Crystal & Space group & System & Functional & Remark & Work function [eV] \\
\hline
Ta$_4$GaB & P4/mcc & (101) surface plane, 9.6 Å thick film & HSE06 hybrid DFT & - & 3.79 \\
IrSn$_4$ & Ccce & (010) surface plane, 23.0 Å thick film & GGA-PBEsol & - & 4.25 \\
AlTiSiN & P63mc & (11-20) surface, 7.1 Å film & r2SCAN meta-GGA & doubtful: a label or description may not fit the structure that was computed & 3.53 \\
YRhBi2 & P4/nmm & (100) surface, 9.0 Å film & HSE06 hybrid DFT & doubtful & 3.87 \\
ordered Sc$_{0.5}$Al$_{0.5}$N & - & thin (001)-oriented layer, parent-cubic {100} orientation, thickness of about 8 Å, with replacement of the outermost scandium by yttrium & r2SCAN meta-GGA & - & 2.04 \\
MnFe$_2$PdNi$_2$ & P4/mmm & (110) surface plane, 3.7 Å thick film & r2SCAN+rVV10 & - & 4.55 \\
CoNiCu$_2$ & P3m1 & (11$\bar{2}$0) surface plane, 3.7 Å thick film & r2SCAN meta-GGA & - & 4.37 \\
IrCo2 & C2/m & (001) surface, 17.5 Å film & r2SCAN meta-GGA & doubtful & 5.13 \\
NbNi$_3$ & R$\bar{3}$m & (0001) surface plane, 6.4 Å thick film & r2SCAN+rVV10 & - & 4.96 \\
Mg4Ag5Zn & - & (110) film, about 9 Å thick & optB88-vdW & - & 3.89 \\
In$_2$Sn$_7$ & P$\bar{3}$1m & (10$\bar{1}$0) surface plane, 4.9 Å thick film & GGA-PBEsol & doubtful: the cells may differ in a second way, such as a distortion that only some of them made, so their differences needn't come from the stated change & 4.15 \\
ScAg$_8$ & I4/mmm & (110) surface plane, 12.2 Å thick film & r2SCAN+SOC & - & 4.06 \\
YRh$_4$Ge$_2$ & P4$_2$/mnm & (001) surface plane, 5.8 Å thick film & r2SCAN meta-GGA & - & 4.42 \\
ScTi$_2$Zn$_6$ & P6/mmm & (10$\bar{1}$0) surface plane, 19.1 Å thick film & r2SCAN meta-GGA & - & 4.61 \\
V$_8$AlGe$_2$ & C2/m & (100) surface plane, 10.8 Å thick film & GGA-PBEsol & - & 4.12 \\
Au$_3$Sn$_2$Ge$_2$ & C2/m & (001) surface plane, 18.7 Å thick film & vdW-DF3-opt2 & - & 4.80 \\